Calculated properties

| compound | space group | functional | ΔEf [eV atom⁻¹] |
|---|---|---|---|
| KYO2 | P63/mmc | SevenNet-0 (machine-learned potential) | -2.78 |
| Sc5Rh | C2/m | r²SCAN | -0.35 |